Mg2Pb in Fm-3m, at 2 GPa | HSE06 | theoretical Eg (direct): 0.955 eV
In2GaP3 in P3m1 | HSE06 | theoretical Eg (direct): 1.445 eV